{"compound": "wurtzite gallium nitride", "space_group": "P63mc", "system": "O(N)-H(i) pair, most stable geometry for each charge state", "method": "HSE06", "remark": "not checked against measurements", "algebraically smallest eigenvalue of Pij, the elastic dipole tensor, in the 0 charge state (positive if the crystal expands) [eV]": 2.6, "middle principal value of the elastic dipole tensor Pij at q = 0 (positive = expands the crystal) [eV]": 5.0, "elastic dipole tensor, max. principal value (q = 0, > 0 for expansion) [eV]": 6.5}
{"compound": "pseudomorphic osmium on silver (111)", "system": "film thickness of 2 monolayers", "method": "r²SCAN+rVV10", "Φ [eV]": 5.07, "nearest-neighbour distance between first-layer atoms and substrate Ag atoms [angstrom]": 2.88, "atoms-in-molecules (AIM) charge per atom of the first layer [e]": 0.05, "magnitude of the topmost atomic layer's Hirshfeld magnetic moment per atom (spin only) [μB]": 0.00, "surface-layer d-band centre with respect to the Fermi level [eV]": -1.77}
{"compound": "reaction Ru(acac)3* → Ru(acac)2* + acac* on Al-terminated RuAl(100)", "system": "acac: acetylacetonate", "method": "harmonic transition-state theory on RPBE//rev-vdW-DF2", "remark": "the path may rise further; only an estimate, as no saddle converged", "base-10 logarithm of the forward reaction rate constant in s⁻¹ at 200 °C": 5.4, "base-10 logarithm of the forward reaction rate constant in s⁻¹ at 300 °C": 6.8, "base-10 logarithm of the forward reaction rate constant in s⁻¹ at 400 °C": 7.7, "log10 of the backward rate constant in site⁻¹ s⁻¹ at 300 °C and unit coverages": -27.7, "base-10 logarithm of the reactive sticking coefficient at 300 °C": -7.6}
{"compound": "H2O on the pristine bixbyite In2O3 (111) surface", "system": "molecularly adsorbed at 0.56 per nm²", "method": "RPA+rSE@PBEsol//r²SCAN+rVV10", "E_slab+ads − E_slab − E_ads,free [eV]": -0.88}
{"compound": "bare Cu(100)", "system": "ordered monolayer of the phosphonic acid C4H11O3P (R-PO(OH)2 → RPO3* + H2, R = butyl)", "method": "r²SCAN+rVV10 on rev-vdW-DF2 geometries", "remark": "not checked against measurements; a small difference, which magnifies errors", "incremental reaction energy per added molecule (3.94 → 4.51 nm⁻², negative if exothermic) [eV]": 0.5, "incremental reaction energy per added molecule (4.51 → 5.26 nm⁻², negative if exothermic) [eV]": 3.0}
{"compound": "amorphous Si3N4 with 4.3 NH2 and 4.3 NH per 100 Å² of surface", "system": "reaction N-H* + SiH3(NSi2H6) → N-SiH2(NSi2H6)* + H2, 1.16 nm² supercell, gas pressure 10 Pa", "method": "transition-state theory on r²SCAN+rVV10", "remark": "not checked against measurements; its edge-sharing tetrahedra may be unusually reactive; one patch of a glass that a learned potential made; the slab has a lower form; with estimated vibrations", "lg(A/s⁻¹), desorption of the gaseous product, T = 250 °C": 12.6, "log10 of the desorption rate constant of the gaseous product in s⁻¹ at 250 °C": 12.7}
{"compound": "a-SiO2 with OH coverage of 4.1 nm⁻²", "system": "surface Si atom (bonded to 3 O, and to N of the adsorbate; 1.7 Å below the adsorbate-free surface's top heavy atom) beside the adsorbed product of the step OH* + aniline → NHPh* + H2O, adsorbed at a surface density of 0.69 × 10¹⁴ per cm²", "method": "r²SCAN+rVV10", "remark": "one small patch, and a learned potential made the glass; the surface is metastable, as it has a lower form; the product may have lower forms", "minimum Si–O bond length [angstrom]": 1.61, "longest Si-O bond distance [angstrom]": 1.65, "distance from surface Si to the bonded N atom of the adsorbate [angstrom]": 1.71}
{"compound": "Hf(OtBu)4 adsorbed on Ru(0001), with a quarter layer of O in hcp hollows (2×2)", "system": "molecularly adsorbed at 0.57 per nm²", "method": "rev-vdW-DF2", "remark": "a bond of the surface opens", "shortest Hf-O bond length between adsorbate and surface [angstrom]": 2.20}
{"compound": "cyclo[CH2CH2CH2CHCH]* → cyclo[CH2CH2CHCHCH]* + H* on the Sc/Si-terminated ScSi(010) surface (axes c < a < b)", "method": "rev-vdW-DF2", "remark": "the program warned about an electronic state", "C-H bond length in the transition state (breaking bond) [angstrom]": 1.58, "magnitude of the imaginary vibrational wavenumber at the saddle point, slab kept rigid [cm^-1]": 910, "net Bader charge on the adsorbate in the activated complex [e]": -1.09, "ZPE difference between transition state and initial state [eV]": -0.13}
{"compound": "gas-phase dissociative electron attachment e⁻ + AlMe2(OSiH3) → AlMe2 + SiH3O⁻", "method": "B2GP-PLYP-D3(BJ)//ωB97X-D3(BJ)", "remark": "not checked against measurements", "thermodynamic threshold (T = 0 K) [eV]": 2.76}
{"compound": "Ir(111), with a quarter layer of O in fcc hollows (2×2)", "system": "N atom (bonded to N, and to Ir of the surface) of intact adsorbed N2O, coverage 0.98 per nm²", "method": "r²SCAN on r²SCAN+rVV10 geometries", "remark": "at best metastable, as a reacted form is lower", "atoms-in-molecules (AIM) charge on N in the ground state [e]": 0.18, "Bader atomic charge q(N) in the core-hole final state, hole charge counted [e]": -0.51, "adsorbate Bader electron gain in the core-hole state (overstates charge transfer)": 0.78}
{"compound": "solid Zr(C14H25N2)2(NMe2)2 (C14H25N2 has SMILES CC(=NC1CCCCC1)[N-]C1CCCCC1)", "system": "molecular crystal, space group P21/c, 4 formula units per primitive cell", "method": "rev-vdW-DF2", "average Zr-N bond distance [angstrom]": 2.232, "shortest intermolecular H···H distance [angstrom]": 2.00, "shortest C···H contact between neighbouring molecules [angstrom]": 2.81, "shortest intermolecular C···C distance [angstrom]": 3.69}
{"compound": "Ru-for-Al substitution at the Σ5 (310)[001] symmetric tilt grain boundary in NiAl of CsCl type", "system": "X_Al substitutional at the GB, distance to GB plane 1.3 Å, one X atom per 0.78 nm²", "method": "r2SCAN", "remark": "not checked against measurements", "segregation energy relative to a substitutional site in bulk NiAl (negative = favorable segregation) [eV]": -0.65}
{"compound": "Si(100)-(2×1), with one H on each dimer atom, after replacing 6.8 H per nm² by Br", "system": "1.18 nm² cell", "method": "r²SCAN+rVV10", "back bonds broken per computational cell": 0.0}
{"compound": "amorphous In-Ga-Zn oxide (In:Ga:Zn = 1:3:2)", "system": "Zn atom (bonded to 4 O and 1 H; to 4 O without the defect; 2.05 Å from the defect) at interstitial H (charge -1; as H on metal; nearest metals Ga at 1.6 Å, Zn at 2.0 Å, Ga at 2.6 Å, Ga at 2.9 Å and Ga at 3.0 Å)", "method": "LAK on r²SCAN geometries", "remark": "such values missed their lab check; a learned potential made the glass; usually not the lowest form at this charge", "electric quadrupole interaction constant C_Q(⁶⁷Zn) [MHz]": 24.6}
{"compound": "α-alumina", "system": "W(i), charge +1, spin 1/2, about Ci symmetry, nucleus: O with 4 Al at 1.87 to 2.14 Å and 1 W at 2.15 Å, 2.15 Å from the atom with the most spin, mean of 2 alike", "method": "r²SCAN on HSE06 geometries", "¹⁷O CQ [MHz]": 1.69, "spin density integrated over the atom's Voronoi cell [electrons]": 0.024}